gas-phase reaction Ga(iPrCp) → Ga + iPrCp
functional: PBE0-D3(BJ)
remark: not checked against measurements
bond dissociation energy at 298 K (as an enthalpy): 338.0 kJ mol⁻¹
reaction entropy at 298 K and 1 bar: 139 J/(mol K)